Computed values

Q: What does r²SCAN+rVV10 give for the band of the rock of CH3 bonded to Si (the highest in wavenumber of 3 such; 3 modes per cell) at the reacting site after the step SiMe3(NMe2) → SiMe3* + NMe2* on bare GaN(10-10) (1.0 nm² cell) (remark: the product may have lower forms)?
A: The lowest harmonic frequency in the band is 830 1/cm, the ν̃_harm of the band's highest-wavenumber component is 858 1/cm, the harmonic wavenumber ν̃ probed by a surface-normal electric field is 857 1/cm and the harmonic wavenumber ν̃ probed by an in-plane electric field is 834 1/cm.

Q: What does optB88-vdW//rev-vdW-DF2 give for H loss from SiHI3* to give SiI3* and H* on the Si-terminated (210) facet of HfSi (axis convention b < c < a) (remark: not checked against measurements; an adsorbate has partly split)?
A: The reaction energy at infinite separation of the adsorbed species is -0.45 eV.

Q: What does PBEsol ΔSCF on r²SCAN geometries give for a Nb–vacancy defect pair (Nb_Hf–V_O) in monoclinic HfO2 (P2_1/c) (charge +1, on the O site with 4 Hf at 2.14 to 2.25 Å, atom: Nb with 6 O at 1.93 to 2.25 Å, part of the defect) (remark: such values missed their lab check, which had only other elements)?
A: The Nb 3d XPS chemical shift vs. Nb on the Hf site (q = +1) is -1.32 eV.

Task: estimate the r²SCAN+rVV10//rev-vdW-DF2 result for the surface reaction SiH3I(ads) → SiH2I(ads) + H(ads) on ScSi(010) with mixed Sc/Si termination (c < a < b) (remark: the same calculation in rev-vdW-DF2 missed its lab check; a pose with a barely broken bond is lower; the path may rise further; the barrier may be far too high, as the path may not begin at the reactant's lowest pose; it probably has a faster way to split; only an estimate, as no saddle converged).
Answer: activation barrier relative to the adsorbed reactant 1.24 eV